Simulation summary

HSE06 on r2SCAN geometries gives a Ga atom (bonded to 4 O; 3.43 Å from the defect) at interstitial H (charge -1; as a hydroxyl; nearest metals Ga at 2.5 Å, Zn at 2.7 Å, In at 2.8 Å, In at 3.1 Å and In at 3.1 Å) in amorphous InGaZnO₄ with a low mass density of 4.75 g cm⁻³ (remark: such values missed their lab check; a learned potential made the glass; metals trap two of the electrons, and in HSE06 such forms are almost never as stable as charge +1; includes a lasting rearrangement of the glass) a ⁷¹Ga quadrupolar coupling constant C_Q of -24.1 MHz.